At the SOGGA level, monoclinic Na5AuBrCl3 (No. 8) shows an excess enthalpy over a mechanical mixture of C2/m Na5AuCl4 and C2/m Na5AuBr4 of 1.974 meV atom⁻¹.